Calculated properties

With r2SCAN meta-GGA, we obtain for diffusion of the interstitial F along the Σ5 (310)[001] symmetric tilt grain boundary in fluorite NiSi2 (remark: not checked against measurements) a segregation energy of the defect from the NiSi2 lattice interior (negative = trapped at the boundary) of -2.40 eV.